DFT results

compound, system, theory, length of the new P-Al bond in the product [Å], length of the new H-N bond in the product [Å]
clean AlN(101̄0) surface, "reaction PH3(g) → PH2* + H* (dissociative adsorption; PH2 goes to the Al atom and H to the N atom) at two top atoms that face each other across a trough (bare Al and bare N), lateral cell size 1.23 nm²", r2SCAN+rVV10, 2.39, 1.03